{"formula": "the second intermediate in the aqueous cleavage of the Ge-O bond of Ge(OH)3-OGe(OH)3 (a cluster model of GeO2) by acid hydrolysis with H3O⁺", "case": "3 further explicit waters, etchant at 1 mol/L, associative path; at this point: adduct", "xc": "B3LYP-D4/C-PCM", "Ge–O_LG distance (LG: leaving group) [Å]": 1.948}
{"formula": "Pd5Sr", "sg": "P6/mmm", "xc": "DFT (r2SCAN)", "remark": "not checked against measurements", "specific Sharvin conductance, (0001) plane [×10¹⁵ S/m²]": 0.835, "specific Sharvin conductance, (10-10) plane [×10¹⁵ S/m²]": 0.579, "specific Sharvin conductance, (11-20) plane [×10¹⁵ S/m²]": 0.590, "specific Sharvin conductance, (10-11) plane [×10¹⁵ S/m²]": 0.807, "mean ballistic G/A, averaged over all planes [×10¹⁵ S/m²]": 0.727}
{"formula": "the reaction AlHCl2* → AlHCl* + Cl* on Al-terminated Al3Ti(110)", "xc": "harmonic transition-state theory on rev-vdW-DF2", "remark": "this method missed its lab check on barriers", "log10 k_fwd (s⁻¹) at 200 °C": 9.4, "log10 k_fwd (s⁻¹) at 300 °C": 10.0, "log10 k_fwd (s⁻¹) at 400 °C": 10.4, "lg(k_rev/s⁻¹) at 300 °C, site-normalised, unit coverages": 12.2, "common logarithm of the reaction probability per molecule striking the surface from the gas at 300 °C": 0.0}
{"formula": "free-standing Hf0.5Zr0.5O2 slab (parent phase: polar orthorhombic Pca21, orientation: (001), cation layers: 6)", "case": "polar axis c, Hf and Zr in alternate planes, with 2 × (O added as a peroxide) on each face per 26 Å² cell, faces named by its polarization as cut", "xc": "one-shot HSE06 on r2SCAN+rVV10 orbitals and geometries", "remark": "not checked against measurements; the film left that phase as it relaxed, and what it became depends on the search; rough, as the bare film leaves this phase", "reaction energy per O added to the bare film as a peroxide from O2 (negative if favourable) [eV]": 0.506}
{"formula": "gas-phase reaction GaF3(SMe2) → GaF3 + Me2S", "xc": "a collision-limit estimate on ωB97M-V//PBE0-D3(BJ)", "remark": "not checked against measurements", "upper-bound log10 k(p→∞) at 200 °C, with k in s⁻¹": 3.6, "upper-bound log10 k(p→∞) at 300 °C, with k in s⁻¹": 6.0, "upper-bound log10 k(p→∞) at 400 °C, with k in s⁻¹": 7.7}
{"formula": "amorphous Ga-Zn-O with Ga:Zn = 1:1", "case": "Zn atom (neighbours O at 1.92, 1.98, 2.05 and 2.17 Å; nearest metal Ga at 2.82 Å; 2.34 Å from the defect) at an O vacancy holding one H (charge 0; as H on metal; the missing O was bonded to 1 Ga and 2 Zn; nearest metals Ga at 1.6 Å, Zn at 1.7 Å, Zn at 2.3 Å, Ga at 3.2 Å and Ga at 3.4 Å)", "xc": "HSE06 on r2SCAN geometries", "remark": "not checked against measurements; a learned potential made the glass; the isotropic part lacks core polarization; this form is never the stable one in HSE06", "⁶⁷Zn isotropic hf coupling [MHz]": -3.5, "⁶⁷Zn hyperfine principal value (smallest in magnitude) [MHz]": -2.2, "⁶⁷Zn hyperfine coupling Ayy (intermediate-magnitude principal value) [MHz]": -4.0, "⁶⁷Zn hyperfine principal value (largest in magnitude) [MHz]": -4.2}
{"formula": "gas-phase dissociation SnH2(NMe2)2⁻ → SnH(NMe2)2 + H⁻", "xc": "ωB97M-V//ωB97X-D3(BJ)", "remark": "not checked against measurements; the ion is at best metastable", "ΔE of dissociation at 0 K [eV]": 2.20}
{"formula": "amorphous InGaZnO_x (In/Ga/Zn molar ratio 2/1/2)", "case": "O atom (bonded to 3 In and 1 Zn; 2.61 Å from the defect) at an O vacancy holding one H (charge -1; as H on metal; the missing O was bonded to 3 In and 1 Ga; nearest metals Ga at 1.6 Å, In at 2.2 Å, In at 2.4 Å, In at 2.5 Å and Ga at 3.4 Å)", "xc": "DFT (r2SCAN)", "remark": "not checked against measurements; a learned potential made the glass; the structure isn't a minimum in HSE06; it may ionize in a larger cell; metals trap two of the electrons, and in HSE06 such forms are almost never as stable as charge +1; without the cell's charged background, about 0.2 eV higher per unit of positive charge; with the core hole its sign may differ", "initial-state ΔBE(O 1s) vs. the O mean in the defect-free film [eV]": 0.63, "defect-induced initial-state shift in the O 1s binding energy of the same atom [eV]": 0.13}
{"formula": "diamond cubic silicon", "sg": "Fd-3m", "case": "Cu interstitial migration, path: the lowest for long-range travel, charge +1", "xc": "DFT (r2SCAN)", "remark": "this method missed its lab check", "activation volume for migration (positive when the barrier increases with pressure) [Å3]": 3.8, "dE_m/dε for in-plane biaxial strain, (001) plane (ε > 0 in tension) [meV/%]": -29, "dE_m/dε (uniaxial stress ∥ [110], tensile ε > 0) [meV/%]": -14}
{"formula": "HCN adsorbate on the Co/Si-terminated CoSi2(110) facet", "xc": "r2SCAN+rVV10//rev-vdW-DF2", "remark": "the same calculation in rev-vdW-DF2 missed its lab check", "E_ads (negative if bound) [eV]": -1.75, "formation energy taking CH4(g), NH3(g) and H2(g) as reference states [eV]": 1.84}
{"formula": "InGaZnO4 (IGZO)", "sg": "P2/m", "case": "In vacancy (V(In)), Ga and Zn ordered in rows, charge -1, spin 1, on the In site with 6 O at a mean 2.19 Å, about C2h symmetry, nucleus: In with 6 O at 2.09 to 2.26 Å, 2.23 Å from the atom with the most spin, mean of 4 alike", "xc": "PBEsol on HSE06 geometries", "remark": "this charge is never the stable one", "indium-115 quadrupole coupling constant eQV_zz/h [MHz]": 137, "Voronoi spin population of the atom [electrons]": -0.004}
{"formula": "clean Mo(110) surface", "case": "reaction MoO2Cl2 → MoO2Cl* + Cl* at a full inhibitor layer of acetic acid (bound by AcOH → C2H3O* + O* + ½ H2; 3.9 per nm²), 1.54 nm² supercell, gas pressure 10 Pa", "xc": "transition-state theory on r2SCAN+rVV10", "remark": "not checked against measurements; the product can fall back, so it assumes a further step that takes 1 s; with estimated vibrations", "log10(r_net / s⁻¹) per site at 250 °C, competing reactions neglected": -8.2, "log10(r_net / s⁻¹) per site at 400 °C, competing reactions neglected": -6.4, "log10(r_net / s⁻¹) per site at 550 °C, competing reactions neglected": -6.9}